According to PET-MAD-S 1.6 (machine-learned potential), GaBaLiF₆ (P312, No. 149) has an energy relative to the P-31c order of 0.135 meV/atom.

According to PBE, LiCaAlF6 (P-31m) has an energy relative to the P-31c order of 320.3 meV/atom.